DFT results

Mn3Ir (P63/mmc), (10-10) surface | DFT (r2SCAN) | surface energy 1.73 J/m2
Li3Ga2 (R-3m), (01-15) surface | DFT (r2SCAN) | surface energy 0.82 J/m2
Co5Fe6Mn(001) (Cmmm) | DFT (r2SCAN) | surface energy 2.49 J/m2
Ca2O8Sn3(0001) (R-3m) | DFT (r2SCAN) | surface energy 0.87 J/m2